First-principles data

compound; space group; system; functional; remark; result
InGaZnO4; No. 10; P(O) center, with its cations ordered, on the O site with 2 Ga + 2 Zn neighbours at a mean 2.03 Å, net spin 0 μB at charge +1 and 1 μB at charge 0, in a metastable form at charge +1; HISS; "one charge is never the lowest (negative U); one vibration describes it poorly; from an extrapolated curve; such barriers missed their lab check, and real ones can be far lower"; "classical electron capture barrier at charge +1 from the configuration coordinate diagram 0.41 eV; Marcus electron-capture barrier, q = +1 0.11 eV"
clean Co(0001); -; "reaction Ru(EtCp)2 → C14H17Ru* + H* (by C-H scission; Ru(EtCp)2 = bis(ethylcyclopentadienyl)ruthenium) at a full inhibitor layer of ethanol (bound by EtOH → C2H5O* + ½ H2; 5.4 per nm²), less one molecule per cell,, 1.47 nm² cell, gas at 10 Pa"; transition-state theory on rev-vdW-DF2//r2SCAN+rVV10; "not checked against measurements; an unconfirmed saddle; the reference layer relaxed to a lower form; with estimated vibrations"; "Arrhenius activation energy of the reaction from the adsorbed state at 250 °C 1.24 eV; log10 of the surface reaction rate constant relative to the adsorbed state, k in s⁻¹, T = 250 °C 1.1; log10(k_−1/s⁻¹) for the reverse step at 250 °C 6.1; base-10 logarithm of the reactive sticking coefficient, 250 °C -13.6"
amorphous HfO2 bearing 6.7 OH groups per square nanometer; -; "surface Hf atom (bonded to 6 O, and to N of the adsorbate; 3.2 Å below the adsorbate-free surface's top heavy atom) beside intact adsorbed NH3, coverage 0.84 per nm²"; HSE06 ΔSCF on r2SCAN+rVV10 geometries; "its lab check passed, but had no case like this; one small patch, and a learned potential made the glass; its calibration, in a metal, may not carry over; less sure for a transition metal in a compound"; Hf 4f7/2 XPS binding energy referred to the vacuum level of the surface before adsorption and calibrated to a single measured peak 20.75 eV
clean W(110); -; "reaction [S]* + Mo(MeCp)(CO)2(NO) → [S]Mo(MeCp)(CO)(NO)* + CO (Mo(MeCp)(CO)2(NO) = dicarbonyl(methylcyclopentadienyl)(nitrosyl)molybdenum) at a full inhibitor layer of butanethiol (bound by BuSH → C4H9* + S* + ½ H2; 2.7 per nm²), 1.48 nm² cell"; r2SCAN+rVV10; not checked against measurements; "ETS − E(separated reactants) 0.91 eV; activation energy from the adsorbed state 1.71 eV; energy of the adsorbed products relative to the separated reactants -1.31 eV; ΔEr for non-interacting reactants going to non-interacting products 0.87 eV"